Simulation summary

r²SCAN+D4 run on monoclinic TiSe3(201) slab (P21/m, No. 11) finished: surface energy = 0.24 J/m²
r2SCAN run on Nd2GeS (C2/c) finished: bulk modulus = 72 GPa